crystal, case, method, magnetic moment per atom [Bohr magnetons per atom]
Heusler FeCo₂In, under 3 GPa, DFT (PBE), 1.3